the product complex of the gas-phase ligand exchange HfF4 + Al(CH3)3 → Hf(CH3)F3 + Al(CH3)2F, singlet; ωB97X-D3(BJ); Hf-F distance (bond that the reaction breaks): 2.13 Å; Hf-F Mayer bond order (bond that the reaction breaks): 0.45; Al-C distance (bond that the reaction breaks): 4.17 Å; Al-C Mayer bond order (bond that the reaction breaks): 0.00; Hf-C distance (bond that the reaction forms): 2.19 Å; Hf-C Mayer bond order (bond that the reaction forms): 1.10
gaseous HfF2⁺, doublet, cation of: hafnium difluoride; ωB97X-D3(BJ); Hf-F distance (center to ligand): 1.833 Å; F-Hf-F angle: 109 degrees